DFT results

Compound & Case & Theory & Remark & Thermochemical reaction threshold ΔE(0 K) [eV] \\
\hline
electron-attachment-induced cleavage of vapor-phase MoOClBr into neutral MoOBr and the atomic chlorine anion & - & PBE0-D3(BJ)//ωB97X-D3(BJ) & not checked against measurements & 0.87 \\
the gas-phase dissociative ionization e⁻ + IrCl(PF3) → Ir(PF3) + Cl⁺ + 2 e⁻ & - & r²SCAN-D4//ωB97X-D3(BJ) & not checked against measurements & 16.52 \\
the gas-phase dissociative electron attachment e⁻ + Rh(SiH3)(CO) → Rh(CO) + SiH3⁻ & - & ωB97M-V//ωB97X-D3(BJ) & not checked against measurements; unsure, as CCSD(T) disagrees & 1.25 \\
reaction GaCl$_{2}$(OCH$_{2}$CF$_{3}$)(g) + e⁻ → GaCl$_{2}$⁺(g) + OCH$_{2}$CF$_{3}$(g) + 2e⁻ & - & B2GP-PLYP-D3(BJ)//ωB97X-D3(BJ) & not checked against measurements & 11.97 \\
gas-phase ion-pair formation e⁻ + GaCl2(OtBu) → GaCl2⁻ + OtBu⁺ (rearranged) + e⁻ & - & PBE0-D3(BJ)//ωB97X-D3(BJ) & not checked against measurements & 6.48 \\
the gas-phase ion-pair formation e⁻ + HNO3 → NO3⁻ + H⁺ + e⁻ & parent molecule: nitric acid & ωB97M-V//ωB97X-D3(BJ) & not checked against measurements & 13.84 \\
the gas-phase ion-pair formation e⁻ + HfCl4 → HfCl3⁺ + Cl⁻ + e⁻ & - & r²SCAN-D4//ωB97X-D3(BJ) & not checked against measurements & 9.45 \\
gas-phase dissociative ionization e⁻ + toluene → Ph⁺ + CH3 + 2 e⁻ & - & r²SCAN-D4//ωB97X-D3(BJ) & - & 12.25 \\
the gas-phase dissociative electron attachment e⁻ + TaH2F3 → TaHF3⁻ + H & - & r²SCAN-D4//ωB97X-D3(BJ) & not checked against measurements & 1.82 \\
the gas-phase ion-pair formation e⁻ + Ta(NtBu)Cl → Ta(NtBu)⁺ + Cl⁻ + e⁻ & - & r²SCAN-D4//ωB97X-D3(BJ) & not checked against measurements; a ground state's spin is unsure & 7.89 \\
gas-phase dissociative electron attachment e⁻ + WMe6 → WMe5 + CH3⁻ & - & ωB97M-V//ωB97X-D3(BJ) & not checked against measurements & 1.45 \\
gas-phase dissociative electron attachment e⁻ + PH2(OtBu) → PH(OtBu) + H⁻ & - & ωB97M-V//ωB97X-D3(BJ) & not checked against measurements & 2.48 \\
gas-phase dissociative ionization e⁻ + TaCl4(OPh) → TaCl4⁺ + OPh + 2 e⁻ & - & B2GP-PLYP-D3(BJ)//ωB97X-D3(BJ) & not checked against measurements; spin-contaminated & 10.71 \\
the gas-phase dissociative electron attachment e⁻ + CHFCl2 → CFCl2 + H⁻ & - & PBE0-D3(BJ)//ωB97X-D3(BJ) & not checked against measurements & 3.34 \\
dissociative electron attachment to gas-phase BFBr$_{2}$ yielding BFBr⁻ + Br & - & r²SCAN-D4//ωB97X-D3(BJ) & not checked against measurements & 2.84 \\
the gas-phase ion-pair formation e⁻ + YH3 → YH2⁺ + H⁻ + e⁻ & - & PBE0-D3(BJ)//ωB97X-D3(BJ) & not checked against measurements & 8.53 \\
Br⁻ formation from gaseous MoBr$_{5}$ by electron-induced ion-pair dissociation, leaving MoBr$_{4}$⁺ & - & ωB97M-V//ωB97X-D3(BJ) & not checked against measurements & 6.36 \\
the gas-phase ion-pair formation e⁻ + PtI3 → PtI2⁺ + I⁻ + e⁻ & - & CCSD(T)//ωB97X-D3(BJ) & not checked against measurements & 7.55 \\
the gas-phase ion-pair formation e⁻ + OEt → MeCHO⁺ + H⁻ + e⁻ & parent molecule: ethoxyl radical & PBE0-D3(BJ)//ωB97X-D3(BJ) & not checked against measurements; a structure keeps a stray imaginary mode & 10.19 \\
ion-pair production in the gas phase (e + Ru(C$_{6}$H$_{6}$)(C$_{4}$H$_{6}$) → C$_{6}$H$_{6}$⁺ + Ru(C$_{4}$H$_{6}$)⁻ + e) & ligand: butadiene & r²SCAN-D4//ωB97X-D3(BJ) & not checked against measurements & 11.64 \\
gas-phase dissociative ionization e⁻ + dmp → (CH3)2NCH2CHCH2⁺ + H + 2 e⁻ & parent molecule: 3-dimethylaminopropyl radical & B2GP-PLYP-D3(BJ)//ωB97X-D3(BJ) & not checked against measurements & 9.00 \\
the gas-phase dissociative ionization e⁻ + NEtMe2 → NEtMe + CH3⁺ + 2 e⁻ & parent molecule: ethyldimethylamine & r²SCAN-D4//ωB97X-D3(BJ) & - & 13.00 \\
gas-phase ion-pair formation e⁻ + Cu(NHMe) → Cu⁻ + NHMe⁺ (rearranged) + e⁻ & - & ωB97M-V//ωB97X-D3(BJ) & not checked against measurements & 7.01 \\
gas-phase dissociative attachment (e + AgCl(CO) → CO + AgCl⁻) & - & ωB97M-V//ωB97X-D3(BJ) & not checked against measurements & -0.44 \\